According to r2SCAN meta-GGA, cobalt silicide (Co3Si2) (P4/mmm) (cell parameters taken from Co3Al2) has a ⟨d_NN⟩ of 2.409 Å and a mean Si-site bond distance (CN = 8) of 2.425 Å. According to r2SCAN meta-GGA, an ultrathin sheet of HfSSe (cell parameters taken from TaSSe) has a ⟨d_NN⟩ of 2.547 Å, a vertical distance between the top and bottom atoms of 3.307 Å and a mean Hf-site bond distance (CN = 6) of 2.570 Å. At the DFT (PBEsol) level, B2 NiMn ((001)-plane biaxial strain: +1%, cell clamped out of plane) shows a ⟨d_NN⟩ of 2.502 Å, a min. Ni–1NN distance of 2.502 Å and a maximum first-shell bond length around nickel of 2.502 Å. According to DFT (PBEsol), FePd7 intermetallic (Fm-3m) ((110)-plane biaxial strain: +2.25%, cell clamped out of plane) has a ⟨d_NN⟩ of 2.724 Å, a min. Fe–1NN distance of 2.724 Å and a maximum first-shell bond length around iron of 2.785 Å. According to DFT (PBEsol), Fe7Rh3PdNi3 intermetallic (P4mm) (cell parameters taken from Fe7Co3PdNi3) has a ⟨d_NN⟩ of 2.462 Å and a mean Rh-site bond distance (CN = 12) of 2.544 Å. At the r2SCAN meta-GGA level, BaCu2P2 (P4/nmm) (+3% biaxial strain in the (001) plane, other dimensions held) shows a ⟨d_NN⟩ of 2.644 Å, a min. Cu–1NN distance of 2.435 Å and a maximum first-shell bond length around copper of 2.718 Å. According to DFT (PBEsol), keatite (silicon(IV) oxide) (P43212) (+1.2% shear, axes [001] and [110]) has a ⟨d_NN⟩ of 1.616 Å, a min. Si–1NN distance of 1.612 Å and a maximum first-shell bond length around silicon of 1.626 Å. According to r2SCAN meta-GGA, Ru2AgCu3 intermetallic (Amm2) (ε = +3% along [001], all other strain components zero) has a ⟨d_NN⟩ of 2.505 Å, a min. Cu–1NN distance of 2.505 Å and a maximum first-shell bond length around copper of 3.008 Å. At the r2SCAN meta-GGA level, TiVWCo9 intermetallic (R3m) ((11-20)-plane biaxial strain: -3.6%, cell clamped out of plane) shows a ⟨d_NN⟩ of 2.371 Å, a min. W–1NN distance of 2.430 Å and a maximum first-shell bond length around tungsten of 2.501 Å. According to DFT (PBEsol), SrPb3Zr2S4Te4 (Amm2) (cell parameters taken from Ba3SrZr2S4Te4) has a ⟨d_NN⟩ of 2.784 Å and a mean Pb-site bond distance (CN = 9) of 3.481 Å. According to DFT (PBEsol), Tl2CdGeO4 (I-4) (cell parameters taken from K2CdGeO4) has a ⟨d_NN⟩ of 2.058 Å and a mean Tl-site bond distance (CN = 4) of 2.730 Å. At the r2SCAN meta-GGA level, Ga7AlP4Sb4 (R3m) (on the lattice of Ga7AlP4As4) shows a ⟨d_NN⟩ of 2.351 Å and a mean Sb-site bond distance (CN = 4) of 2.489 Å. According to r2SCAN+D3(BJ), Sn3TeS3Se2 (P3m1) (cell parameters taken from Pt3TeS3Se2) has a ⟨d_NN⟩ of 2.588 Å and a mean Sn-site bond distance (CN = 6) of 2.609 Å. According to r2SCAN meta-GGA, silver gallium aluminum selenide (AgGa4AlSe8) (P-42m) (cell parameters taken from AgIn4AlSe8) has a ⟨d_NN⟩ of 2.468 Å and a mean Ga-site bond distance (CN = 4) of 2.505 Å. At the r2SCAN meta-GGA level, cadmium zinc gallium nitride (Cd4ZnGaN2) (P-6m2) (cell parameters taken from Co4ZnGaN2) shows a ⟨d_NN⟩ of 2.135 Å and a mean Cd-site bond distance (CN = 3) of 2.060 Å. At the DFT (PBEsol) level, Hf2CrRh intermetallic (P4/mmm) (cell parameters taken from Ti2CrRh) shows a ⟨d_NN⟩ of 2.599 Å and a mean Hf-site bond distance (CN = 14) of 2.790 Å. According to DFT (PBEsol), CaCo5 intermetallic (P6/mmm) (+2.4% shear, axes [11-20] and [1-100]) has a ⟨d_NN⟩ of 2.458 Å, a min. Ca–1NN distance of 2.796 Å and a maximum first-shell bond length around calcium of 3.133 Å. At the DFT (PBEsol) level, RbAgC2 (P42/mmc) (on the lattice of CsAgC2) shows a ⟨d_NN⟩ of 1.980 Å and a mean Rb-site bond distance (CN = 8) of 3.429 Å. According to r2SCAN meta-GGA, vanadium chromium phosphide (VCrP) (P-62m) (cell parameters taken from TiCrP) has a ⟨d_NN⟩ of 2.398 Å and a mean V-site bond distance (CN = 11) of 2.651 Å. According to r2SCAN meta-GGA, Fr2NiF5 (P4/mmm) (on the lattice of Fr2PdF5) has a ⟨d_NN⟩ of 2.207 Å and a mean Ni-site bond distance (CN = 6) of 1.932 Å. At the r2SCAN meta-GGA level, Pt2Mo-type VNi2 (Immm) ((001)-plane biaxial strain: +3.6%, cell clamped out of plane) shows a ⟨d_NN⟩ of 2.495 Å, a min. Ni–1NN distance of 2.495 Å and a maximum first-shell bond length around nickel of 2.593 Å. At the r2SCAN meta-GGA level, HfTi2PdNi3P4 (Pm) ((001)-plane biaxial strain: +2%, cell clamped out of plane) shows a ⟨d_NN⟩ of 2.366 Å, a min. Pd–1NN distance of 2.424 Å and a maximum first-shell bond length around palladium of 3.058 Å. According to DFT (PBEsol), Sc2MnCo3 intermetallic (Cmmm) (cell parameters taken from Sc2MnRh3) has a ⟨d_NN⟩ of 2.605 Å and an average first-shell bond length around the Co site of 2.860 Å. At the r2SCAN meta-GGA level, In6GaP2Sb5 (R3m) (cell parameters taken from In6GaAs2Sb5) shows a ⟨d_NN⟩ of 2.705 Å and a mean P-site bond distance (CN = 4) of 2.637 Å.